DFT results

r2SCAN+rVV10 predicts that AlN, layered hexagonal, buckling suppressed by constraint, Zr dopant on 6.25% and compensating V_cation on 2.08% of cation sites (epitaxial constraint: wurtzite-phase (0001), biaxial strain 0%, single quasirandom configuration, Al44Zr3N48) has an effective coordination number of Al of 3.6, a mean bond length of Al of 1.837 Å, an effective coordination number of Zr of 4.2, a mean bond length of Zr of 2.026 Å, an effective coordination number of N of 3.5 and a mean bond length of N of 1.845 Å. r2SCAN+rVV10 gives Li-Ta co-doped h-BN-like AlN (4.17% Li, 4.17% Ta of cation sites), constrained to be planar (fully relaxed, single Al44Li2Ta2N48 SQS) an effective coordination number of Al of 4.6, a mean bond length of Al of 1.943 Å, an effective coordination number of Li of 4.7, a mean bond length of Li of 2.070 Å, an effective coordination number of Ta of 4.8 and a mean bond length of Ta of 1.993 Å. r2SCAN+rVV10 predicts that the polar Pca2₁ phase of ZrO2 with 12.5 cat.% Al and compensating vacancies on 3.12% of O sites ((111)-oriented film at 0% biaxial strain, single Zr28Al4O62 special quasirandom structure) (remark: the polar phase is strongly distorted) has an effective coordination number of Al of 5.1, a mean bond length of Al of 1.892 Å, an effective coordination number of Zr of 6.3, a mean bond length of Zr of 2.128 Å, an effective coordination number of O of 3.1 and a mean bond length of O of 2.089 Å. r2SCAN+rVV10 gives rock salt Al0.67Sc0.33N with C on 4.17% of the anion sites and O on 4.17% of the anion sites (fully relaxed, single Al32Sc16C2N44O2 SQS) an effective coordination number of Al of 5.8, a mean bond length of Al of 2.064 Å, an effective coordination number of Sc of 5.9, a mean bond length of Sc of 2.167 Å, an effective coordination number of N of 5.8 and a mean bond length of N of 2.094 Å.